DFT results

When TbPtGe2 (space group Immm) is calculated with DFT (PBE), the heat of formation is -0.87 eV per atom.
We ran DFT (r2SCAN) on ZrV2O7 (space group P6_3/mmc) and found that its heat of formation is -2.89 eV per atom.
We ran PET-OMat, by classical dynamics at 300 K on Ca2Fe3O8 (space group C2) (temperature: 800) and found that its αL(300 K) from MD with a universal MLIP is 13.3 ×10⁻⁶ K⁻¹.
We ran DFT (r2SCAN) on RbSrF3 (space group Pm-3m) and found that its calculated density is 3.62 g cm⁻³, its E_hull (compound itself excluded from the hull) is 78 meV per atom and its cohesive energy (E_coh) is 4.65 eV per atom.